Within LAK on r2SCAN geometries, a Ga atom (bonded to 4 O at 1.81 to 1.89 Å) (the higher in coupling of 2 such) in amorphous ternary oxide containing gallium and zinc in a mole ratio of 1 to 1 (pristine structure from quench run 1) (remark: such values missed their lab check; a learned potential made the glass) is found to have a gallium-71 quadrupolar coupling C_Q of 18.9 MHz. gaseous 4-MeOC6H4NH2 (name: 4-methoxyaniline) was studied in ωB97M-V//ωB97X-D3(BJ), where its C 2p component of the MO emptied upon vertical ionization equals 63 %, its N 2p component of the MO emptied upon vertical ionization equals 20 %, its O 2p component of the MO emptied upon vertical ionization equals 12 % and its root-mean-square (RMS) radius of the orbital from which the electron is removed in vertical ionization equals 2.2 Å. In2O3 (Ia-3) with Ga on 3.12% of the In sites (9.5×10²⁰ cm⁻³) (periodic array of neutral dopants, site beside 6 O, at the undoped r2SCAN lattice, site symmetry -3, no spin-orbit coupling) was studied in HSE06 on r2SCAN geometries (remark: not checked against measurements; another form is close in energy, and other methods may prefer it), where its ratio of doped to pristine conduction band velocity where EF would lie with one electron per dopant, corrected for the array's zone folding equals 1, its spectral weight of the unfolded conduction band at the level corresponding to one electron per dopant equals 100 %, its Ga-projected weight of the conduction band at the EF expected for one electron per dopant equals 1.4 % and its contribution of the replaced host atom to the conduction band before doping, at the Fermi level for one electron per dopant equals 1.7 %. Within rev-vdW-DF2, an ordered monolayer of the phosphonic acid C18H39O3P (R-PO(OH)2 → RPO3H* + H*, R = octadecyl, H* on a surface anion) on pristine m-WO3(001) (packing density 3.69 molecules/nm², 2 per supercell) (remark: this kind of calculation missed its lab check; such tilts were far too large; protons moved, so the layer isn't quite the equation's product) is found to have an average tail tilt angle from the surface normal of 50.5 deg. An O vacancy holding one H (charge 0; as H on metal; the missing O was bonded to 3 In and 1 Zn; nearest metals Zn at 1.6 Å, In at 2.1 Å, In at 2.2 Å, In at 3.6 Å and In at 3.6 Å) in In-Ga-Zn oxide (amorphous, 4:1:1 metal atomic ratio) was studied in r2SCAN meta-GGA (remark: not checked against measurements; a learned potential made the glass; this form is never the stable one in HSE06), where its RMS field spread σB of the whole In, Ga and H EPR hyperfine pattern about its center of gravity equals 473.9 mT, its rms EPR linewidth ΔB_rms (whole pattern, In, Ga and H hyperfine structure, top-contributing nucleus left out) equals 50.3 mT and its spin-density participation ratio normalised to a cell of about 170 atoms equals 0.040. an isolated Ru adatom on 2 ML of pseudomorphic Cu on Ir(111) was studied in RPBE (remark: the same calculation in r2SCAN+rVV10 missed its lab check on metal adatoms; the adatom is metastable, as it's lower once it enters or rearranges the surface; it's partly embedded in the top layer; the added element's arrangement is assumed), where its adatom adsorption energy E_ads (gas-phase atom as zero, negative if bound) equals -2.910 eV. an O vacancy with added S near the interface of amorphous HfO2 on amorphous InGa3Zn2O8 (0.2 Å into the amorphous HfO2 from interface 1) was studied in HSE06 hybrid DFT (remark: one site in one model; its depth differs with its charge), where its total spin magnetisation in charge state +3 equals 1 μB, its shortest interatomic distance from the S atom to a bonded neighbour, O, charge state +3 equals 1.539 Å, its partial charge of the sulfur atom from intrinsic atomic orbitals, charge state +3 equals 0.54 e and its Hirshfeld spin population of the most spin-polarized atom, S, charge state +3 equals 0.58 μB. The reaction O-H* + Hf(MeCp)2Me2 → O-Hf(MeCp)2Me* + CH4 (Hf(MeCp)2Me2 = dimethylbis(methylcyclopentadienyl)hafnium) on amorphous TiO2 surface with an OH density of 4.1 nm⁻² (10 Pa gas pressure, 1.46 nm² cell) was studied in transition-state theory on ωB97M-V//r2SCAN+rVV10 (remark: not checked against measurements; one patch of a glass that a learned potential made), where its kB T² d ln k_des/dT for the gaseous product at 250 °C equals 0.20 eV and its log10[k_des(product) (s⁻¹)] at 250 °C equals 11.0.